polar orthorhombic (Pca21) ZrO2 with Ti on 6.25% of the cation sites, zero stress, single Zr30Ti2O64 SQS, lowest-energy unconstrained switching path found, 32 f.u. reversed by r²SCAN+rVV10 (remark: the saddle is unconfirmed) -> volume per cation site (at the transition state) 33.83 Å³, computed band gap (at the transition state) 3.67 eV
GaN, layered hexagonal, buckling suppressed by constraint, Sc dopant on 25% of cation sites, in-plane lattice fixed to that of wurtzite (0001) at +3% biaxial strain, one Ga36Sc12N48 special quasirandom structure by r²SCAN+rVV10 -> volume per cation site 22.86 Å³, c/a ratio 1.385, mean in-plane stress (positive if tensile) -5.7 GPa
layered hexagonal (held flat) GaN with Ca on 8.33% of the cation sites and Ta on 4.17% of the cation sites, stress-free, one quasi-random Ga42Ca4Ta2N48 cell by r²SCAN+rVV10 -> volume per cation site 23.06 Å³, c/a ratio 1.385
wurtzite ZnO with 8.33% Sr on the cation sublattice, zero stress, single Zn44Sr4O48 SQS, lowest-energy unconstrained switching path found, 48 f.u. reversed by r²SCAN+rVV10 -> volume per cation site (at the transition state) 24.94 Å³, c/a ratio (at the transition state) 1.587, computed band gap (at the transition state) 1.40 eV
polar orthorhombic (Pca21) HfO2 with Lu on 3.12% of the cation sites and Ta on 3.12% of the cation sites, stress-free, one quasi-random Hf30LuTaO64 cell by r²SCAN+rVV10 -> volume per cation site 33.14 Å³, mean polar displacement of the anions from their fluorite sites 0.286 Å
tetragonal (P42/nmc) HfO2 with Y on 6.25% of the cation sites, Si on 3.12% of the cation sites and compensating vacancies on 1.56% of the O sites, stress-free, one quasi-random Hf29Y2SiO63 cell by r²SCAN+rVV10 -> volume per cation site 32.99 Å³
wurtzite Ga0.75Sc0.25N with 50% Al on the cation sublattice, zero external stress, single Al24Sc12Ga12N48 SQS cell, concerted ferroelectric switching via layered hexagonal geometry by r²SCAN+rVV10 -> volume per cation site (at the transition state) 21.78 Å³, c/a ratio (at the transition state) 1.278, computed band gap (at the transition state) 2.42 eV
ZrO2 (polar orthorhombic, No. 29) doped with Y on 6.25% of cation sites and F on 3.12% of anion sites, zero stress, one Zr30Y2O62F2 special quasirandom structure (SQS) by r²SCAN+rVV10 -> volume per cation site 34.28 Å³, mean polar displacement of the anions from their fluorite sites 0.284 Å
Hf0.5Zr0.5O2 (polar orthorhombic Pca2₁) doped with La on 6.25% of the cation sublattice and charge-balanced by vacancies on 1.56% of O sites, zero stress, one Hf15Zr15La2O63 special quasirandom structure (SQS) by r²SCAN+rVV10 -> volume per cation site 34.17 Å³, mean polar displacement of the anions from their fluorite sites 0.277 Å
titanium-doped wurtzite Zn0.67Mg0.33O (2.08% of the cation sites) with 2.08% compensating cation vacancies, zero stress, one Zn30Mg16TiO48 special quasirandom structure (SQS) by r²SCAN+rVV10 -> volume per cation site 23.50 Å³, c/a ratio 1.581, mean internal parameter u 0.3897
ZrO2 (polar orthorhombic Pca2₁) doped with Sr on 6.25% of the cation sublattice and charge-balanced by vacancies on 3.12% of O sites, (111) film, in-plane biaxial strain -2%, a single quasi-random Zr30Sr2O62 configuration by r²SCAN+rVV10 -> volume per cation site 33.82 Å³, mean polar displacement of the anions from their fluorite sites 0.268 Å, mean in-plane stress (positive if tensile) -6.7 GPa
AlN, layered hexagonal, buckling suppressed by constraint, Sc dopant on 27.1% of cation sites, in-plane lattice fixed to that of wurtzite (0001) at +1% biaxial strain, one Al35Sc13N48 special quasirandom structure by r²SCAN+rVV10 -> volume per cation site 20.36 Å³, c/a ratio 1.356, mean in-plane stress (positive if tensile) -21.7 GPa